Computed values

Al_Si in the film at the a-Ti₀.₅₀Si₀.₅₀/Si interface (sample 6, site 1, neighbors: 2 Ti, 4 Si) was studied in r2SCAN, where its V_doped − V_undoped equals 3.25 Å³, its residual energy after dopant removal equals 0.00073 eV and its absolute residual volume change after dopant removal equals 0.15 Å³.
Within r2SCAN, P for Ge in plane 5 (site 3, with 2 Ge and 2 Si as neighbours) at a contact of amorphous Ti0.50(Si,Ge)0.50 on Si0.5Ge0.5, sample 22 is found to have a V_doped − V_undoped of -1.38 Å³, a residual energy after dopant removal of 0.00044 eV and an absolute residual volume change after dopant removal of 0.21 Å³.
Within r2SCAN, B_Ge in the film at the a-Ni₀.₅₀Ge₀.₅₀/Ge interface (sample 2, site 11, neighbors: 5 Ni, 2 Ge) is found to have a V_doped − V_undoped of -21.9 Å³, a residual energy after dopant removal of 0.0022 eV and an absolute residual volume change after dopant removal of 0.63 Å³.
As substituting for Si in atomic plane 4 of the interface between amorphous Ti₀.₅₀(Si,Ge)0.50 and Si₀.₅Ge₀.₅ (site 1, coordinated by 1 Ge and 3 Si, sample 2) was studied in r2SCAN, where its V_doped − V_undoped equals 4.74 Å³, its residual energy after dopant removal equals 0.00038 eV and its absolute residual volume change after dopant removal equals 0.18 Å³.
As for Si in the film (site 8, with 7 Ti and 1 Si as neighbours) at a contact of amorphous Ti0.50Si0.50 on Si, sample 1 was studied in r2SCAN, where its V_doped − V_undoped equals 2.35 Å³, its residual energy after dopant removal equals 0.00092 eV and its absolute residual volume change after dopant removal equals 0.39 Å³.
Within r2SCAN, S for Si in the film (site 7, with 7 Ti, 2 Ge and 1 Si as neighbours) at a contact of amorphous Ti0.50(Si,Ge)0.50 on Si0.5Ge0.5, wide sample 3 is found to have a V_doped − V_undoped of 2.63 Å³, a residual energy after dopant removal of 0.0011 eV and an absolute residual volume change after dopant removal of 0.065 Å³.
Within r2SCAN, B_Si at the a-Hf₀.₅₀Si₀.₅₀/Si contact (plane 2, site 2, 4 Si neighbours, sample 1) is found to have a V_doped − V_undoped of -10.4 Å³, a residual energy after dopant removal of 0.00036 eV and an absolute residual volume change after dopant removal of 0.077 Å³.
Within r2SCAN, S_Si at the a-Ti₀.₅₀Si₀.₅₀/Si contact (plane 3, site 2, 4 Si neighbours, sample 21) is found to have a V_doped − V_undoped of -0.00555 Å³, a residual energy after dopant removal of 0.00094 eV and an absolute residual volume change after dopant removal of 0.071 Å³.
a-Ti₀.₅₀Si₀.₅₀/Si contact sample 1 with interstitial P in the film (site 2, neighbors: 1 Ti, 4 Si) was studied in r2SCAN, where its V_doped − V_undoped equals 9.98 Å³, its residual energy after dopant removal equals 0.00064 eV and its absolute residual volume change after dopant removal equals 0.026 Å³.
Within r2SCAN, Se_Si at the a-Ti₀.₅₀Si₀.₅₀/Si contact (plane 2, site 1, 4 Si neighbours, sample 19) is found to have a V_doped − V_undoped of 12.1 Å³, a residual energy after dopant removal of 0.00013 eV and an absolute residual volume change after dopant removal of 0.064 Å³.
Within r2SCAN, B substituting for Si in plane 3 (site 1, 4 Si neighbors) at the a-Ti₀.₅₀Si₀.₅₀/Si interface, wide sample 1 is found to have a V_doped − V_undoped of -10.0 Å³, a residual energy after dopant removal of 0.00035 eV and an absolute residual volume change after dopant removal of 0.39 Å³.
Se for Ge in plane 5 (site 3, with 1 Ge and 3 Si as neighbours) at a contact of amorphous Ti0.50(Si,Ge)0.50 on Si0.5Ge0.5, sample 4 was studied in r2SCAN, where its V_doped − V_undoped equals 11.5 Å³, its residual energy after dopant removal equals -0.00053 eV and its absolute residual volume change after dopant removal equals 0.99 Å³.
Within r2SCAN, As substituting for Si in atomic plane 5 of the interface between amorphous Ni₀.₅₀(Si,Ge)0.50 and Si₀.₅Ge₀.₅ (site 2, coordinated by 3 Ge and 1 Si, sample 4) is found to have a V_doped − V_undoped of 3.39 Å³, a residual energy after dopant removal of 0.00060 eV and an absolute residual volume change after dopant removal of 0.039 Å³.
Within r2SCAN, Sb_Si at the a-Pt₀.₅₀Si₀.₅₀/Si contact (plane 2, site 4, 4 Si neighbours, sample 2) is found to have a V_doped − V_undoped of 10.0 Å³, a residual energy after dopant removal of 0.00070 eV and an absolute residual volume change after dopant removal of 0.34 Å³.
Within r2SCAN, the tin impurity replacing silicon at film site 1, surrounded by 4 Si atoms, in sample 3 of an amorphous Ti₀.₃₃Si₀.₆₇ contact to silicon is found to have a V_doped − V_undoped of 8.40 Å³, a residual energy after dopant removal of 0.00063 eV and an absolute residual volume change after dopant removal of 0.23 Å³.
Within r2SCAN, Ga_Si at the a-Ti₀.₅₀Si₀.₅₀/Si contact (plane 3, site 2, 4 Si neighbours, sample 22) is found to have a V_doped − V_undoped of 1.49 Å³, a residual energy after dopant removal of 0.00075 eV and an absolute residual volume change after dopant removal of 0.054 Å³.
a substitutional boron impurity at the amorphous-Co₀.₅₀Si₀.₅₀-on-Si contact (sample 1, atomic plane 1, Si site 2, first shell of 3 Co and 4 Si) was studied in r2SCAN, where its V_doped − V_undoped equals -8.91 Å³, its residual energy after dopant removal equals 0.023 eV and its absolute residual volume change after dopant removal equals 1.3 Å³.
Sb substituting for Si in atomic plane 5 of the interface between amorphous Ti₀.₃₃(Si,Ge)0.67 and Si₀.₅Ge₀.₅ (site 1, coordinated by 1 Ge and 3 Si, sample 4) was studied in r2SCAN, where its V_doped − V_undoped equals 9.18 Å³, its residual energy after dopant removal equals 0.00054 eV and its absolute residual volume change after dopant removal equals 0.037 Å³.
Within r2SCAN, Ga substituting for Si in atomic plane 3 of the interface between amorphous Ti₀.₃₃(Si,Ge)0.67 and Si₀.₅Ge₀.₅ (site 2, coordinated by 1 Ge and 3 Si, sample 4) is found to have a V_doped − V_undoped of 1.70 Å³, a residual energy after dopant removal of 0.0014 eV and an absolute residual volume change after dopant removal of 0.20 Å³.
Sb for Ge in plane 4 (site 1, with 4 Ge as neighbours) at a contact of amorphous Ti0.50Ge0.50 on Ge, sample 1 was studied in r2SCAN, where its V_doped − V_undoped equals 9.00 Å³, its residual energy after dopant removal equals 7e-05 eV and its absolute residual volume change after dopant removal equals 0.40 Å³.
substitutional Al on Si site 2 (1 Ti, 2 Ge and 2 Si neighbors) in plane 1 of the amorphous Ti₀.₅₀(Si,Ge)0.50/Si₀.₅Ge₀.₅ interface (sample 9) was studied in r2SCAN, where its V_doped − V_undoped equals -0.415 Å³, its residual energy after dopant removal equals 0.00053 eV and its absolute residual volume change after dopant removal equals 0.41 Å³.
Sb for Si in plane 2 (site 1, with 4 Si as neighbours) at a contact of amorphous Mo0.33Si0.67 on Si, sample 4 was studied in r2SCAN, where its V_doped − V_undoped equals 8.33 Å³, its residual energy after dopant removal equals 0.00067 eV and its absolute residual volume change after dopant removal equals 0.18 Å³.
Within r2SCAN, In for Si in plane 3 (site 4, with 4 Si as neighbours) at a contact of amorphous Ti0.50Si0.50 on Si, sample 14 is found to have a V_doped − V_undoped of 3.23 Å³, a residual energy after dopant removal of 0.00045 eV and an absolute residual volume change after dopant removal of 0.19 Å³.
Within r2SCAN, Sb_Si at the a-Ti₀.₅₀Si₀.₅₀/Si contact (plane 3, site 1, 4 Si neighbours, sample 7) is found to have a V_doped − V_undoped of 8.40 Å³, a residual energy after dopant removal of 0.00051 eV and an absolute residual volume change after dopant removal of 0.051 Å³.
a-Ni₀.₅₀(Si,Ge)0.50/Si₀.₅Ge₀.₅ contact sample no. 2 with Sn_Ge at film site no. 1 (4 Ni + 2 Si coordination) was studied in r2SCAN, where its V_doped − V_undoped equals 6.36 Å³, its residual energy after dopant removal equals -0.0027 eV and its absolute residual volume change after dopant removal equals 0.036 Å³.
P_Si at the a-Co₀.₅₀Si₀.₅₀/Si contact (plane 4, site 2, 4 Si neighbours, sample 1) was studied in r2SCAN, where its V_doped − V_undoped equals -1.22 Å³, its residual energy after dopant removal equals 0.00041 eV and its absolute residual volume change after dopant removal equals 0.27 Å³.
B for Si in plane 1 (site 1, with 1 Ti, 1 Ge and 3 Si as neighbours) at a contact of amorphous Ti0.50(Si,Ge)0.50 on Si0.5Ge0.5, sample 18 was studied in r2SCAN, where its V_doped − V_undoped equals -8.22 Å³, its residual energy after dopant removal equals 0.0011 eV and its absolute residual volume change after dopant removal equals 0.28 Å³.
Within r2SCAN, In for Si in plane 1 (site 2, with 1 Ti, 1 Ge and 3 Si as neighbours) at a contact of amorphous Ti0.50(Si,Ge)0.50 on Si0.5Ge0.5, wide sample 9 is found to have a V_doped − V_undoped of 6.05 Å³, a residual energy after dopant removal of 0.00085 eV and an absolute residual volume change after dopant removal of 0.21 Å³.
Within r2SCAN, substitutional C on Si site 1 (1 Ti and 4 Si neighbours) in plane 1 of the a-Ti₀.₅₀Si₀.₅₀/Si contact (wide sample 10) is found to have a V_doped − V_undoped of -11.3 Å³, a residual energy after dopant removal of 0.00036 eV and an absolute residual volume change after dopant removal of 0.088 Å³.